- Co4HfZrSi4 in Cmmm: LAK (remark: doubtful: it includes the strain energy of another functional's geometry) formation energy per atom -0.56 eV per atom
- Hf2ZrS5Se in P3m1: DFT-PBE (remark: doubtful: it includes the strain energy of another functional's geometry) formation energy per atom -1.53 eV per atom